1. EtOH adsorbed on GaN(10-10), with one OH on each top Ga and one H on each top N, adsorbed without dissociation, 1.01/nm²: RPBE-D3//r²SCAN+rVV10 (remark: not checked against measurements) adsorption energy (negative if bound) -0.66 eV
2. anatase TiO2 (I41/amd) with F on 1.56% of the O sites (9.1×10²⁰ cm⁻³), periodic array of neutral dopants, at the undoped r2SCAN lattice, no spin-orbit coupling: LAK on r²SCAN geometries (remark: the same calculation in HSE06 missed its lab check) calculated doping-induced band gap change between the host-like band edges 0.071 eV
3. a-In–Ga–Zn–O with cation ratio In:Ga:Zn = 3:1:1, O atom (bonded to 1 In and 2 Ga; 2.67 Å from the defect) at an O vacancy holding one H (charge +1; as H on metal; the missing O was bonded to 3 In and 1 Zn; nearest metals In at 2.1 Å, In at 2.2 Å, Zn at 2.2 Å, In at 2.4 Å and Ga at 2.9 Å): LAK on r²SCAN geometries (remark: such values missed their lab check; a learned potential made the glass) nuclear quadrupole coupling constant C_Q of ¹⁷O 4.61 MHz
4. gaseous AsH2(NEt2), name: (diethylamino)arsine: G0W0@ωB97X-D3(BJ)//ωB97X-D3(BJ) IE of occupied level 7, numbered from the top with degenerate levels merged 13.2 eV, IE of occupied level 8, numbered from the top with degenerate levels merged 13.8 eV, IE of occupied level 9, numbered from the top with degenerate levels merged 14.5 eV, IE of occupied level 10, numbered from the top with degenerate levels merged 15.6 eV, IE of occupied level 11, numbered from the top with degenerate levels merged 16.2 eV, IE of occupied level 12, numbered from the top with degenerate levels merged 18.4 eV
5. clean Rh(111) surface, I atom (bonded to 3 Rh of the surface) of reacted TiI4 (split into I3Ti (on Rh) and I (on Rh)), adsorbed at a surface density of 1.01 × 10¹⁴ per cm²: r²SCAN on r²SCAN+rVV10 geometries (remark: other products may be lower) ground-state Bader charge of I -0.08 e, I Bader charge (core-hole state, incl. hole charge) 0.10 e, adsorbate Bader electron gain in the core-hole state (overstates charge transfer) 0.88
6. Zn(C2H5)2 adsorbed on the (111) face of iridium with an existing adlayer of 3.1 acac/nm², 1.61 nm² cell, acac: acetylacetonate: rev-vdW-DF2 (remark: this method missed its lab check on clean surfaces; it may split as it lands; an adsorbed state may be short-lived; the layer has a lower arrangement that the search missed; the search may have missed a lower arrangement of the layer; the clean surface's cell may differ in width; it binds differently on the clean surface) weakening of adsorption relative to the clean surface (positive if weaker) 1.41 eV
7. a-InGaO (In:Ga = 1:5), O atom (bonded to 3 Ga; 3.17 Å from the defect) at an O vacancy holding one H (charge -1; as H on metal; the missing O was bonded to 3 Ga; nearest metals Ga at 2.0 Å, Ga at 2.2 Å, Ga at 2.2 Å, Ga at 3.4 Å and In at 3.5 Å): r²SCAN (remark: not checked against measurements; a learned potential made the glass; it may ionize in a larger cell; metals trap two of the electrons, and in HSE06 such forms are almost never as stable as charge +1; without the cell's charged background, about 0.2 eV higher per unit of positive charge; with the core hole its sign may differ) initial-state O 1s core-level shift (CLS) from the mean O binding energy in the defect-free film 0.24 eV, initial-state O 1s core-level shift (CLS) from the same atom's binding energy in the pristine structure 0.19 eV
8. defect complex of an oxygen vacancy and an added sulfur atom near the a-HfO2/a-InGaZnO4 heterointerface, a-HfO2 side of interface 1, d = 0.0 Å: HSE (remark: one site in one model; a metastable level; includes a wider rearrangement of the stack; this method missed its lab check) thermodynamic charge-state transition energy (+3/+2) measured from the valence band top of amorphous InGaZnO4 1.48 eV
9. quartz (silica) (P3221), S–Zr defect pair (S_{O}–Zr_{Si}), charge +2, atom: Zr with 6 O at 1.89 to 2.49 Å and 1 S at 3.02 Å, part of the defect: r²SCAN ground-state Bader charge of Zr 2.64 e
10. TaSi2 (P6222), Y on Si's site, rich limits set by the pure elements or spontaneous vacancies, ignoring other compounds: r²SCAN (remark: not checked against measurements) Y impurity formation energy in the Ta-rich limit, referenced to bulk Y 2.51 eV, Y impurity formation energy in the Si-rich limit, referenced to bulk Y 3.20 eV
11. a Si dangling bond (backed by two O and one Si) near the interface of SiO2 on Si(110), 1.4 Å into the amorphous SiO2 from interface 1, total charge 0, reaction: among the atoms of Si• + H2S, a step that breaks S-H and forms Si-H: RPBE (remark: one path at one site in one model; the reactants have a lower arrangement; not checked against measurements) E_IS − E(DB⁰) − E(H2S, gas) 1.54 eV
12. reaction Ru(C2H5)Cp(CO)2* → Ru(C2H5)(CO)2* + (Cp)* on Ru(10-15) precovered with 8.9 O per nm², 1.69 nm² surface supercell: harmonic transition-state theory on rev-vdW-DF2 (remark: this method missed its lab check on clean surfaces' barriers; the layer rearranges into a higher form than its reference, and a lower one may exist; the layer has a lower arrangement that the search missed; the search may have missed a lower arrangement of the layer; DFT didn't follow the whole path; may be too fast, as any rise to the separated fragments isn't counted) log10 of the rate constant of the forward reaction in s⁻¹ at 200 °C -5.4, log10 of the rate constant of the forward reaction in s⁻¹ at 300 °C -2.2, log10 of the rate constant of the forward reaction in s⁻¹ at 400 °C 0.1
13. bare monoclinic HfO2(001), C atom (bonded to 3 H and Al; one of 2 alike) of intact adsorbed AlMe2(OiPr), coverage 0.95 per nm²: r²SCAN ΔSCF on r²SCAN+rVV10 geometries (remark: its lab check passed, but had no case like this; the surface is metastable, as it has a lower form; at best metastable, as a reacted form is lower; a bond of the surface opens) C 1s core-level binding energy (CLBE, from the surface's pre-adsorption vacuum level, aligned to one measured peak) 288.49 eV
14. amorphous Ga2O3, O atom (bonded to 3 Ga; 3.15 Å from the defect) at an O vacancy holding two H (charge +2; as one H on metal and a hydroxyl; the missing O was bonded to 3 Ga; nearest metals Ga at 1.8 Å, Ga at 1.8 Å, Ga at 2.3 Å, Ga at 2.9 Å and Ga at 3.3 Å): LAK on r²SCAN geometries (remark: such values missed their lab check; a learned potential made the glass) nuclear quadrupole coupling constant C_Q of ¹⁷O 5.49 MHz
15. bare rutile TiO2(110), ordered monolayer of the carboxylic acid C13H26O2 (R-COOH → RCOO* + H*, R = dodecyl, H* on a surface anion), 5.23 molecules per nm², 2 per cell: rev-vdW-DF2 (remark: this kind of calculation missed its lab check; sensitive to the slab's thickness; not every molecule is bonded to the surface; protons moved, so the layer isn't quite the equation's product) adlayer thickness from the outermost atom of the uncoated surface to that of the adsorbates, disregarding hydrogen 16.0 Å
16. V_N + F near the Al2O3/GaN(0001) interface, interface 1 (Al2O3 on Ga-polar GaN(0001)), 4.1 Å into the GaN: r²SCAN (remark: one site in one model; not checked against measurements) binding energy of F relative to an interstitial F 5.1 Å into the GaN, E_F at the VBM of GaN (positive = bound) 6.44 eV, fluorine binding energy (> 0 if bound) relative to the interstitial 5.1 Å within GaN, E_F at mid-gap of GaN 4.43 eV, binding energy of F (positive for bound) referenced to the F interstitial 5.1 Å deep in GaN, E_F at the conduction-band minimum of GaN 2.72 eV
17. 4H-SiC (P63mc), Pd on Si's site, 4H polytype, charge -2, spin 1, on the hexagonal site of Si, about C3v symmetry, nucleus: Si with 4 C at 1.80 to 1.90 Å, 3.08 Å from the atom with the most spin, mean of 3 alike: PBEsol on HSE06 geometries (remark: the ground state is unsure; the isotropic part lacks core polarization) Fermi-contact hyperfine coupling a for silicon-29 -7.99 MHz, axial component b of the ²⁹Si hyperfine tensor (A∥ = a + 2b) -0.51 MHz
18. amorphous In-Ga-Zn oxide (In:Ga:Zn = 4:1:1), In atom (bonded to 6 O; to 5 O without the defect; 3.29 Å from the defect) at an O vacancy (charge +2; the missing O was bonded to 2 In and 1 Zn; nearest metals Zn at 1.9 Å, In at 1.9 Å, In at 2.3 Å, In at 3.1 Å and In at 3.2 Å): r²SCAN (remark: such values missed their lab check, which had only other elements; a learned potential made the glass) ¹¹⁵In nuclear quadrupole coupling constant (C_Q) 85 MHz, electric field gradient asymmetry parameter 0.72
19. O vacancy with added NH near the interface of SiO2 on Si0.5Ge0.5(001) strained to Si, d_int = 0.3 Å (in Si0.5Ge0.5, from interface #1): r²SCAN (remark: one site in one model; a metastable level in HSE06; the passivant doesn't stay bonded at the defect; its rebonding leaves an atom further out short of a bond; the same calculation in HSE06 missed its lab check) trap energy E_T − E_V for the -1/-2 transition, with respect to the Si0.5Ge0.5 valence band 0.36 eV
20. titanium nitride (TiN) (Fm-3m), P interstitial (P_{i}), minimum-energy configuration, P_N plus kicked-out N, P coordination 6 Ti + 2 N, off-lattice host N, P2(g) as the P reservoir: PBEsol on rescaled r²SCAN geometries (remark: not checked against measurements; the small cell strains the interstitial, raising its energy) solution energy without ZPE correction 7.20 eV, ZPE-corrected solution energy (ZPE from r2SCAN) 7.26 eV
21. adsorbed I on I-precovered (8.9 nm⁻²) Si-terminated IrSi(011) (cell axes ordered b < a < c), 1.57 nm² surface supercell: r²SCAN+rVV10//rev-vdW-DF2 (remark: the same calculation in rev-vdW-DF2 missed its lab check on clean surfaces; the layer rearranges into a higher form than its reference, and a lower one may exist) adsorption energy E_ads (negative = bound) -0.99 eV, weakening of adsorption relative to the clean surface (positive if weaker) 1.68 eV
22. amorphous InGaZnO4 (cooled at 270 K/ps), O atom (of a hydroxyl; neighbours Ga at 1.93 Å (which has 4 O), In at 2.35 Å (6 O); H at 0.975 Å; 0.97 Å from the defect) at interstitial H (charge +1; as a hydroxyl; nearest metals Ga at 2.4 Å, In at 2.6 Å, In at 2.8 Å, Zn at 2.9 Å and Ga at 3.1 Å): r²SCAN with half a core hole (remark: such values missed their lab check; a learned potential made the glass) change in oxygen K-edge X-ray absorption onset energy from that of the same atom without the defect 2.24 eV, E_centroid(with defect) − E_centroid(without defect) for the same atom's O K-edge absorption 1.57 eV
23. amorphous HfO2 on monolayer MoS2, O atom (bonded to 1 H at 0.97 Å and 2 Hf at 2.10 to 2.17 Å; bonded to the added H; 1.1 Å into the amorphous HfO2 from the interface) at Cl on S's site with added H (charge +1; spin moment 1 μB; 0.6 Å into the monolayer MoS2 from the interface) in a stack: HSE06 on HSE06+D3(BJ) geometries (remark: one small model of the interface) IAO-derived net atomic charge q(O) in the ground state -0.76 e
24. MoSi2 (I4/mmm), free-standing 2.27 nm thick (110) film, 10 atomic layers, 300 K, current along [1-1-1]: PBEsol + non-self-consistent spin-orbit coupling on rescaled r²SCAN geometries (remark: not checked against measurements) ballistic conductance per width G/W at -0.2 eV relative to the Fermi level 5.99 G₀/nm, ballistic conductance per width G/W at -0.1 eV relative to the Fermi level 5.67 G₀/nm, ballistic conductance per width G/W at +0.1 eV relative to the Fermi level 8.53 G₀/nm, ballistic conductance per width G/W at +0.2 eV relative to the Fermi level 7.94 G₀/nm